When KNbSe3 (R-3) is calculated with DFT (PBEsol), the energy of formation is -0.86 eV/atom.
We ran r2SCAN+SOC on NbZn2Al3 (#123) and found that its energy of formation is -0.08 eV/atom.
When YAgS2 (#164) is calculated with HSE06 hybrid DFT, the energy of formation is -1.50 eV/atom.
We ran DFT-LDA on Ge3S2Se4 (#164) (remark: doubtful: it includes the strain energy of another functional's geometry) and found that its energy of formation is -0.19 eV/atom.
We ran r2SCAN meta-GGA on Ca3In6Bi2Sb (#12) and found that its energy of formation is -0.46 eV/atom.
When TaWN (P31m) is calculated with PBEsol+SOC (remark: doubtful: it includes the strain energy of another functional's geometry), the energy of formation is -0.61 eV/atom.
We ran LAK on CaIrO3-type magnesium metagermanate (remark: doubtful: it includes the strain energy of another functional's geometry) and found that its energy of formation is -2.27 eV/atom. Experiment gives MgGeO3 (phase not stated) a formation enthalpy of -1208.3 kJ/mol (298 K).
When ordered ZrSb0.5P0.5 (#194) is calculated with SCAN+rVV10, the energy of formation is -1.27 eV/atom.
We ran rev-vdW-DF2 on LaRh2PtB (#123) and found that its energy of formation is -0.75 eV/atom.
We ran DFT (PBEsol) on Y2Si (I4/mcm) and found that its energy of formation is -0.56 eV/atom.
When RbKMgGeO4 (I-4) is calculated with DFT-LDA, the energy of formation is -2.29 eV/atom.
We ran PET-MAD-S 1.6 (machine-learned potential) on K2HfH6 (P-62m) and found that its energy of formation is -0.39 eV/atom.
We ran r2SCAN+SOC on Ag2CuSiTe4 (I-42m) (remark: doubtful: it includes the strain energy of another functional's geometry) and found that its energy of formation is -0.09 eV/atom.
When CoNi2Cu3Sn6 (#148) is calculated with rVV10 (remark: doubtful: it includes the strain energy of another functional's geometry), the energy of formation is -0.06 eV/atom.
We ran DFT-LDA on KNaZn2P2 (#164) and found that its energy of formation is -0.46 eV/atom.
We ran r2SCAN+rVV10 on cadmium metasilicate (#148) and found that its energy of formation is -2.28 eV/atom. In the lab, CdSiO3 (phase not stated) shows a formation enthalpy of -1189 kJ/mol (298 K).